Calculated properties

Al7N4P3 [R3m, rhombohedral]
functional: GGA-PBE
density of states N(E) averaged over approximately E_F ± 0.4 eV: 0.106 states/eV per atom

Bi8Se3P [P3m1, trigonal]
functional: r2SCAN+D3(BJ)
density of states N(E) averaged over approximately E_F ± 0.4 eV: 0.512 states/eV per atom

hafnium niobium vanadium nitride (HfNb2V3N6) [P3m1, trigonal], +2% uniaxial strain along [11-20], other dimensions held
functional: GGA-PBEsol
density of states N(E) averaged over approximately E_F ± 0.4 eV: 0.417 states/eV per atom

Nb5MoC3B3 [P3m1, trigonal], at 2.5 GPa
functional: r²SCAN
density of states N(E) averaged over approximately E_F ± 0.4 eV: 0.413 states/eV per atom

hafnium zirconium aluminum carbide (Hf3Zr3Al6C10) [P3m1, trigonal], at 10 GPa
functional: r²SCAN
density of states N(E) averaged over approximately E_F ± 0.4 eV: 0.079 states/eV per atom

ruthenium iridium niobium oxide (RuIr2NbO8) [Cmm2, orthorhombic]
functional: GGA-PBE
density of states N(E) averaged over approximately E_F ± 0.4 eV: 0.431 states/eV per atom

tungsten molybdenum oxide (WMo3O8) [P2/m, monoclinic]
functional: revTPSS
density of states N(E) averaged over approximately E_F ± 0.4 eV: 0.358 states/eV per atom

Sb (antimony) [Cmce, orthorhombic], at 2 GPa
functional: r2SCAN+rVV10
density of states N(E) averaged over approximately E_F ± 0.4 eV: 0.282 states/eV per atom

lithium zinc oxide (Li2ZnO4) [I41/amd, tetragonal]
functional: RPBE
density of states N(E) averaged over approximately E_F ± 0.4 eV: 1.216 states/eV per atom

VO2 (vanadium dioxide) [I4/m, tetragonal]
functional: GGA-PBE
density of states N(E) averaged over approximately E_F ± 0.4 eV: 0.492 states/eV per atom
highest spin moment of any atom: 1.021 μB

Mg2HgIn2Pb intermetallic [Pm, monoclinic]
functional: LDA
density of states N(E) averaged over approximately E_F ± 0.4 eV: 0.394 states/eV per atom

hafnium molybdenum chromium nitride (Hf3Mo2CrN6) [P3m1, trigonal], +1% uniaxial strain along [11-20]
functional: GGA-PBEsol
remark: not the ground state
density of states N(E) averaged over approximately E_F ± 0.4 eV: 0.420 states/eV per atom
spin polarization near the Fermi level: 6.25 %
highest spin moment of any atom: 1.690 μB
E_strained − E_unstrained: 1.198 meV atom⁻¹
tension-positive uniaxial stress: 3.664 GPa

V2H (divanadium hydride) [I41/amd, tetragonal]
functional: GGA-PBE
density of states N(E) averaged over approximately E_F ± 0.4 eV: 0.704 states/eV per atom

Fe2AsBr [P-6m2, hexagonal], spins ferromagnetic
functional: optB88-vdW
density of states N(E) averaged over approximately E_F ± 0.4 eV: 0.944 states/eV per atom
spin polarization near the Fermi level: -50.55 %
highest spin moment of any atom: 1.807 μB

NbW3Se4Te4 [P3m1, trigonal]
functional: rVV10
density of states N(E) averaged over approximately E_F ± 0.4 eV: 0.270 states/eV per atom

NbSSe [P3m1, trigonal]
functional: GGA-PBEsol
remark: doubtful
density of states N(E) averaged over approximately E_F ± 0.4 eV: 0.685 states/eV per atom

Ni2AgIn [P-6m2], +1.5% biaxial strain in the (0001) plane
functional: GGA-PBEsol
density of states N(E) averaged over approximately E_F ± 0.4 eV: 0.734 states/eV per atom
E_strained − E_unstrained: 3.882 meV atom⁻¹
mean in-plane stress σ_∥ (positive = tensile): 2.723 GPa

niobium titanium tungsten oxide (Nb2TiWO8) [Cm, monoclinic], -1.5% uniaxial strain along [001]
functional: GGA-PBE
density of states N(E) averaged over approximately E_F ± 0.4 eV: 0.320 states/eV per atom

Cu4GeSiO8 [I-4, tetragonal]
functional: GGA-PBE
density of states N(E) averaged over approximately E_F ± 0.4 eV: 0.625 states/eV per atom
spin polarization near the Fermi level: -54.67 %
highest spin moment of any atom: 0.596 μB

VAsCl [Amm2], -0.8% uniaxial strain along [001]
functional: PBE+D3(BJ)
density of states N(E) averaged over approximately E_F ± 0.4 eV: 0.701 states/eV per atom
highest spin moment of any atom: 1.305 μB
E_strained − E_unstrained: 0.267 meV atom⁻¹
tension-positive uniaxial stress: -0.603 GPa

hafnium titanium selenide (Hf3TiSe8) [C2/m, monoclinic], +3% shear strain between [100] and [010]
functional: PBE+D3(BJ)
density of states N(E) averaged over approximately E_F ± 0.4 eV: 0.184 states/eV per atom
E_strained − E_unstrained: 0.990 meV atom⁻¹
shear stress component: 0.464 GPa

MgMn4O8 [R-3m]
functional: WC
density of states N(E) averaged over approximately E_F ± 0.4 eV: 0.377 states/eV per atom
spin polarization near the Fermi level: -90.23 %
highest spin moment of any atom: 2.386 μB

Ti2SiGe [P21/m, monoclinic], +1% biaxial strain in the (001) plane
functional: GGA-PBEsol
density of states N(E) averaged over approximately E_F ± 0.4 eV: 0.455 states/eV per atom
E_strained − E_unstrained: 2.486 meV atom⁻¹
mean in-plane stress σ_∥ (positive = tensile): 2.550 GPa

tantalum molybdenum nitride (TaMo7N8) [P3m1, trigonal]
functional: LAK
density of states N(E) averaged over approximately E_F ± 0.4 eV: 0.419 states/eV per atom

zirconium titanium nitride (ZrTi2N3) [C2/c, monoclinic]
functional: LDA
density of states N(E) averaged over approximately E_F ± 0.4 eV: 0.436 states/eV per atom

tin lead germanide (SnPb5Ge6) [P-4m2, tetragonal]
functional: GGA-PBE
remark: doubtful
density of states N(E) averaged over approximately E_F ± 0.4 eV: 0.201 states/eV per atom

W2Al [P42/mnm]
functional: r²SCAN
density of states N(E) averaged over approximately E_F ± 0.4 eV: 0.491 states/eV per atom

LuSbAs [C2, monoclinic], +1.5% uniaxial strain along [010]
functional: RPBE
density of states N(E) averaged over approximately E_F ± 0.4 eV: 0.282 states/eV per atom

WCu5 intermetallic [P6322, hexagonal]
functional: LDA
remark: doubtful: the average over energy may be far from the value at the Fermi level itself, and can even change the other way
density of states N(E) averaged over approximately E_F ± 0.4 eV: 0.666 states/eV per atom

hafnium tin selenide (HfSn3Se8) [I-42m, tetragonal]
functional: GGA-PBEsol
density of states N(E) averaged over approximately E_F ± 0.4 eV: 0.282 states/eV per atom

Li8VO6 [R-3], +2.25% biaxial strain in the (0001) plane
functional: GGA-PBEsol
remark: doubtful: the average over energy may be far from the value at the Fermi level itself, and can even change the other way
density of states N(E) averaged over approximately E_F ± 0.4 eV: 0.242 states/eV per atom

BiNbTe4 [P21/m], at 1 GPa
functional: r2SCAN+D3(BJ)
density of states N(E) averaged over approximately E_F ± 0.4 eV: 0.607 states/eV per atom